{"compound": "Zn5Hg3S5Se3", "space_group": "#156", "system": "+1.2% (0001) biaxial strain", "method": "HSE06", "mean atomic volume [Å³/atom]": 23.7}
{"compound": "Al2P", "space_group": "#164", "method": "MS0", "mean atomic volume [Å³/atom]": 16.7}